Computed values

a-Si₄₀N₄₀O₂₀, C_{N} / HSE06 (remark: this method failed its lab check in oxides; a learned potential made the glass; often metastable) / standard deviation of the (+2/+1) charge transition level above the VBM across sites 0.53 eV
monoclinic Ba₃AuGa (C2/m), 197Au Mössbauer spectrum / r2SCAN / Au Mössbauer ΔE_Q -1.50 mm/s / Au-site V_zz -12.6 ×10²¹ V/m² / EFG asymmetry (Au) 0.88
orthorhombic Y₃NiN (Cmcm) / r2SCAN / Fermi-level DOS projected onto Y 4d orbitals (per eV per Y atom) 0.71 / Fermi-level DOS projected onto Ni 3d orbitals (per eV per Ni atom) 0.28 / Fermi-level DOS projected onto N 2p orbitals (per eV per N atom) 0.082
BaLa2Ru (Pmmn) / r2SCAN / cohesive energy 4.26 eV per atom / density of states at the Fermi level 0.60 per eV per atom / bare Sommerfeld coefficient 5.68 mJ/(mol K²)
tetragonal Cu₂CdO₄ (I4₁/a) / GW (G0W0 from r2SCAN) / calculated direct gap E_g^dir 1.19 eV / calculated band-gap energy (incl. SOC) 1.19 eV / calculated lowest direct energy gap with spin–orbit effects 1.19 eV
Sc2IrPd3Si4 (P-4m2), 193Ir Mössbauer spectrum / r2SCAN / Ir Mössbauer ΔE_Q -1.01 mm/s / Ir-site V_zz -6.53 ×10²¹ V/m² / EFG asymmetry (Ir) 0.00
rock salt PbTe (Fm-3m), Hᵢ / HSE06 / transition level (+1/-1) above E_v 0.84 eV / transition level (+1/-1) below E_c 0.31 eV
FeSe₂ (010)/hexagonal MoTe₂ (0001) interface / r2SCAN+rVV10 with HSE06 band edges / valence band offset E_v(FeSe₂) − E_v(MoTe₂) -0.20 eV / conduction band offset E_c(FeSe₂) − E_c(MoTe₂) 0.16 eV